First-principles data

greenockite (cadmium sulphide), zirconium substituting for cadmium (Zr$_{Cd}$)
functional: HSE06
emission linewidth at room temperature for hole capture by the +1 charge state: 0.36 eV

cubic Sc2O3 (Ia-3), B on O's site
functional: DD-RSH-CAM
remark: an unsure finite-size correction
emission linewidth at room temperature for hole capture by the +4 charge state: 0.71 eV

tungstenite (tungsten disulphide) (P6$_{3}$/mmc, hexagonal), tin substituting for sulfur (Sn$_{S}$)
functional: HSE06
luminescence band width at room temperature for capture of an electron by the defect with charge 0: 0.21 eV

silicon, substitutional manganese atom (Mn$_{Si}$)
functional: DD-RSH-CAM
remark: this method missed its lab check on levels
emission linewidth at room temperature for hole capture by the -1 charge state: 0.20 eV

sinoite (disilicon dinitride oxide), hafnium substituting for silicon (Hf$_{Si}$)
functional: DD-RSH-CAM
luminescence band width at room temperature for capture of an electron by the defect with charge +1: 0.85 eV

h-BN (P63/mmc), vanadium (V, which isn't a vacancy) on B's site
functional: DD-RSH-CAM
remark: this method missed its lab check on levels
luminescence band width at room temperature for capture of an electron by the defect with charge +1: 0.68 eV

alpha-gallium(III) oxide (R-3c, rhombohedral), magnesium substituting for gallium (Mg$_{Ga}$)
functional: DD-RSH-CAM
remark: a charge may not be stable; this method missed its lab check on levels
luminescence band width at room temperature for capture of an electron by the defect with charge 0: 0.79 eV

3C-silicon carbide, niobium substituting for carbon (Nb$_{C}$)
functional: HSE06
remark: a charge may not be stable
luminescence band width at room temperature for capture of an electron by the defect with charge +2: 0.41 eV